Computed values

Within transition-state theory on r2SCAN+rVV10 (no better than guessing on published processes), the initial uptake of tricarbonyl(2,3-dimethylbutadiene)ruthenium after the inhibitor acetylacetone (enol) (100 Pa; a full layer wherever it stays) on bare Ru(0001) versus methylated amorphous SiO2 (a model of SiOCH), with 2.8 Si-CH3 and 1.4 OH per nm² (partial pressure of the precursor: 10 Pa) (remark: this method missed its lab check on sticking probabilities; first steps on ideal surfaces, not a film's selectivity; one patch of a glass that a learned potential made; the limits are for a further step that takes 1 s or no time; the slab may have a lower form; this approach missed its lab check on selectivity; uptake on Ru(0001) may be too high; uptake on SiOCH may be too low) is found to have a lower limit of log10 of the uptake rate on Ru(0001) over that on SiOCH (250 °C) of -4.8, a lower limit of log10 of the uptake rate on Ru(0001) over that on SiOCH (350 °C) of -4.0, a upper limit of log10 of the uptake rate on Ru(0001) over that on SiOCH (250 °C) of -3.1 and a upper limit of log10 of the uptake rate on Ru(0001) over that on SiOCH (350 °C) of -1.4.